Simulation summary

InP, indium-site vanadium, neutral defect with 2 unpaired electrons | r2SCAN meta-GGA | off-center displacement of V 0.01 Å
AlN, aluminum-site vanadium, net charge +2 e | r2SCAN meta-GGA | off-center displacement of V 0.03 Å